1. tetragonal AuCa2Ge4Pt3 (No. 115), neutral B at an interstitial site (B_i), supercell of 30 atoms: LDA density of states within about 0.4 eV of the Fermi level 0.419 states/eV per atom